First-principles data

## AlN(11-20) (P6<sub>3</sub>mc) covered by ScB<sub>12</sub>(100) (Fm-3m)
r2SCAN+rVV10 with HSE06 band edges results
remark: this method failed a lab check: a barrier's change between two metals on one substrate
electron injection barrier: 2.73 eV
hole injection barrier: 2.92 eV

## Fm-3m VN(100) on Pnma PtGe(011)
r2SCAN+rVV10 results
ideal work of separation: 1.32 J/m2
d<sub>min</sub> (film–substrate): 2.00 angstrom
contact potential across the interface: -1.06 eV

## CoF<sub>2</sub>(100) (P4<sub>2</sub>/mnm) on TeO<sub>2</sub>(100) (P4<sub>1</sub>2<sub>1</sub>2)
r2SCAN+rVV10 results
ideal work of separation: 0.310 J/m2
d<sub>min</sub> (film–substrate): 2.11 angstrom
interface dipole Δ: 1.23 eV

## AlGaAs<sub>2</sub>(001) (P-4m2) [zincblende (100)] on Cu<sub>3</sub>VSe<sub>4</sub>(100) (P-43m)
r2SCAN+rVV10 results
d<sub>min</sub> (film–substrate): 2.34 angstrom

## Sc<sub>2</sub>Bi in P4/nmm
r2SCAN+rVV10 results
E<sub>f</sub>: -0.68 eV/atom

## Ca<sub>2</sub>BeN<sub>2</sub> in I4/mmm
r2SCAN results
shear modulus: 44 GPa
Young's modulus: 113 GPa

## SrS(100) (Fm-3m) covered by CoGa<sub>3</sub>(001) (P4<sub>2</sub>/mnm)
r2SCAN+rVV10 with HSE06 band edges results
remark: this method failed a lab check: a barrier's change between two metals on one substrate
electron injection barrier: 1.09 eV
hole injection barrier: 2.32 eV

## ScNbO<sub>4</sub>(010) (P2/c) on BaS<sub>3</sub>(001) (P-42<sub>1</sub>m)
r2SCAN+rVV10 results
ideal work of separation: 0.559 J/m2
d<sub>min</sub> (film–substrate): 2.62 angstrom
interface dipole Δ: -0.174 eV

## Cu<sub>2</sub>WS<sub>4</sub> homobilayer
r2SCAN+rVV10 results
interfacial normal stiffness: 53.9 GPa/nm
interlayer shear stiffness: 24.4 GPa/nm
interlayer gap between outermost atomic planes: 2.50 angstrom

## C(110) (Fd-3m) covered by HfRu(110) (Pm-3m), fit 3
r2SCAN+rVV10 with HSE06 band edges results
remark: this method failed a lab check: a barrier's change between two metals on one substrate
electron injection barrier: 4.04 eV
hole injection barrier: 1.27 eV

## CsK<sub>2</sub>YNb<sub>2</sub>O<sub>8</sub> in P3m1, (0001) slab
r2SCAN results
remark: may be polar
γ<sub>surf</sub>: 0.58 J/m2

## Ge<sub>2</sub>Si<sub>2</sub>O<sub>7</sub> in C2
HSE06 results
calculated E<sub>g</sub> (direct): 4.64 eV
calculated SOC-corrected band gap: 4.48 eV

## P-4m2 AlGaAs2(100) [zincblende (110)] on P21/c Ba3As14(010)
r2SCAN+rVV10 results
ideal work of separation: 0.545 J/m2
d<sub>min</sub> (film–substrate): 2.42 angstrom
interface dipole Δ: -0.108 eV

## P42/mnm MgF2(100) on P3121 GeO2(10-10), fit 4
r2SCAN+rVV10 results
d<sub>min</sub> (film–substrate): 1.76 angstrom

## Fm-3m ScN(100) on P42/mnm MgSb2O6(100)
r2SCAN+rVV10 results
ideal work of separation: 0.964 J/m2
d<sub>min</sub> (film–substrate): 2.04 angstrom
interface dipole Δ: -3.35 eV

## Pt(111)–ZrSe<sub>2</sub> monolayer interface
r2SCAN+rVV10 results
remark: the sheet didn't stay whole
W<sub>ad</sub> (unrelaxed): 1.37 J/m2
monolayer–substrate separation: 2.41 angstrom
WF of the contact: 5.83 eV
vacuum-level shift ΔE<sub>vac</sub> upon sheet adsorption: -0.710 eV

## I41/a AgTcO4(001) on P-1 HfZrO4(001) [baddeleyite (001)]
r2SCAN+rVV10 results
ideal work of separation: 1.60 J/m2
d<sub>min</sub> (film–substrate): 2.18 angstrom
interface dipole Δ: -0.230 eV

## NdPtAl in Pnma
r2SCAN results
E<sub>f</sub>: -1.15 eV/atom

## Pnma Co2Si(100) on R-3m B(01-12)
r2SCAN+rVV10 with HSE06 band edges results
remark: this method failed a lab check: a barrier's change between two metals on one substrate
electron injection barrier: 1.41 eV
hole injection barrier: 0.639 eV

## Ru(0001) (P6<sub>3</sub>/mmc) on NiSi(011) (Pnma), fit 3
r2SCAN+rVV10 results
ideal work of separation: 4.25 J/m2
d<sub>min</sub> (film–substrate): 2.26 angstrom
contact potential across the interface: 0.276 eV

## RaAcFe<sub>2</sub>O<sub>5</sub> in P4/mmm
r2SCAN results
shear modulus: 71 GPa
Young's modulus: 182 GPa

## NiTe<sub>2</sub>–MoSi<sub>2</sub>N<sub>4</sub> monolayer interface
r2SCAN+rVV10 results
W<sub>ad</sub> (unrelaxed): 0.286 J/m2
monolayer–substrate separation: 3.56 angstrom
WF of the contact: 4.67 eV
vacuum-level shift ΔE<sub>vac</sub> upon sheet adsorption: -0.219 eV

## Y<sub>2</sub>ScAlO<sub>6</sub> in P4<sub>2</sub>
r2SCAN results
E<sub>f</sub>: -3.67 eV/atom

## TiSi2 on SiGe(001)
r2SCAN with HSE06 band edges results
electron injection barrier: 0.595 eV
hole injection barrier: 0.439 eV

## Al(100) (Fm-3m) on YbIn(100) (Pm-3m)
r2SCAN+rVV10 results
ideal work of separation: 1.98 J/m2
d<sub>min</sub> (film–substrate): 2.88 angstrom
contact potential across the interface: 1.40 eV

## Ia-3 Tm2O3(110) on Fd-3m Si(110)
r2SCAN+rVV10 results
ideal work of separation: 2.08 J/m2
d<sub>min</sub> (film–substrate): 1.71 angstrom
interface dipole Δ: -3.23 eV

## ScPt(110) (Pm-3m) on Li<sub>3</sub>NbO<sub>4</sub>(110) (I-43m)
r2SCAN+rVV10 results
remark: this method failed a lab check: work of separation
ideal work of separation: 1.12 J/m2

## P63/mmc Mg(10-11) on Pm-3m CsBr(110)
r2SCAN+rVV10 with HSE06 band edges results
remark: this method failed a lab check: a barrier's change between two metals on one substrate
electron injection barrier: 1.86 eV
hole injection barrier: 3.71 eV

## TaN(100) (Fm-3m) on LiF(100) (Fm-3m)
r2SCAN+rVV10 results
d<sub>min</sub> (film–substrate): 2.24 angstrom
interface dipole Δ: 1.04 eV

## Ti<sub>3</sub>Pt gate electrode on a-Al<sub>2</sub>O<sub>3</sub>
r2SCAN results
remark: a learned potential made the glass
Φ<sub>m</sub>,vac (separated metal slab): 3.63 eV
W<sub>sep</sub> (unrelaxed): 3.52 J/m2

## KAlF<sub>4</sub>(001) (P4/mbm)/RbAlF<sub>4</sub>(001) (P4/mbm) heterointerface
r2SCAN+rVV10 with HSE06 band edges results
VBO (KAlF<sub>4</sub> relative to RbAlF<sub>4</sub>): 0.104 eV
CBO (KAlF<sub>4</sub> relative to RbAlF<sub>4</sub>): 0.143 eV

## CaNi gate electrode on a-SiO<sub>2</sub>
r2SCAN results
remark: a learned potential made the glass
gate electrode EWF: 3.13 eV
Φ<sub>m</sub>,vac (separated metal slab): 2.66 eV
W<sub>sep</sub> (unrelaxed): 2.23 J/m2